| compound | space group | case | functional | remark | result |
|---|---|---|---|---|---|
| NbPd5Zn | P4/mmm, tetragonal | neutral palladium vacancy (11-fold site), 28 atoms per supercell, pure elements as reference | r2SCAN | - | E_form 1.9 eV |
| InGa4Al2As7 | R3m | neutral Al-on-As antisite (site 1 of 7), 42-atom cell | r2SCAN+D3(BJ) | - | calculated energy of the lowest unoccupied state relative to the highest occupied state 0.000 eV |
| rocksalt BiGd | - | - | WC | doubtful: the average over energy may be far from the value at the Fermi level itself, and can even change the other way | mean density of states in a window of roughly ±0.2 eV centred on EF 0.233 states/eV per atom; spin polarization near the Fermi level -26.96 % |
| Ti4Cu2O | Fd-3m | Ge substituting for Cu, 1 in 8 | HSEsol | - | total spin magnetic moment of the cell 5.583 μB; maximum spin magnetic moment on a single atom 0.550 μB |
| Sn4S3SeTe4 | P3m1 | neutral Se-on-S antisite (site 3 of 3), 36-atom cell, from the pure elements | LDA | doubtful: it includes the strain energy of another functional's geometry | E_form 0.0 eV |
| beta-Li3TaO4 | C2/c | Pt substituting for Li (site 3 of 3), 1 in 12 | BEEF-vdW | - | total spin magnetic moment of the cell 0.999 μB; maximum spin magnetic moment on a single atom 0.665 μB |
| HfS2Te2Zr | P2/m, monoclinic | - | rVV10 | - | bulk modulus B 32 GPa |
| rhombohedral DyFO | - | (0001) surface, 6.3 Å thick | PET-OMat-S (machine-learned potential) | - | surface energy γ 1.0 J/m^2 |
| CdClI | - | sheet | HSE06 | - | calculated largest energy gap near the Fermi level 3.908 eV; calculated energy of the lowest unoccupied state relative to the highest occupied state 3.908 eV |
| GeSeTe | Pmm2 | sheet, 5 layers | LDA | - | cleaving energy 0.3 J/m^2 |
| CuLa3S7Si | P63, hexagonal | - | HSE06 | - | calculated largest energy gap near the Fermi level 2.682 eV; calculated energy of the lowest unoccupied state relative to the highest occupied state 2.682 eV |
| ordered Hf0.75Ti0.25C | Cmce, orthorhombic | - | PBEsol | - | mean density of states in a window of roughly ±0.4 eV centred on EF 0.249 states/eV per atom; formation energy referenced to the P63/mmc phases of TiC and HfC 32.78 meV per atom |